WO₂I* on Si-terminated t-WSi₂(112) by rev-vdW-DF2 → d(W_ads–Si_surf), shortest 2.57 angstrom, nearest-neighbor distance from adsorbate W to surface W 3.29 angstrom, d(O_ads–Si_surf), shortest 1.69 angstrom, intramolecular W–I bond length of the adsorbed species 2.76 angstrom, intramolecular W–O bond length of the adsorbed species 1.92 angstrom
adsorbed WCl₆ on clean Pnma NiSi(010), with b the shortest cell edge, coverage 0.89 × 10¹⁴ cm⁻², molecular state by r2SCAN+rVV10 (remark: the thin slab distorts; the surface is metastable, as it has a lower form; at best metastable, as a reacted form is lower in r2SCAN+rVV10) → length of the shortest adsorbate-to-surface W-Si bond 2.50 angstrom, length of the shortest adsorbate-to-surface Cl-Ni bond 2.29 angstrom, length of the shortest adsorbate-to-surface Cl-Si bond 2.19 angstrom, largest W-Cl bond length change, adsorbed minus free molecule 0.392 angstrom